Computed values

- KAl3(SO4)2(OH)6 (No. 166): rVV10, Reuss's bound, as under hydrostatic pressure bulk elastic modulus 63 GPa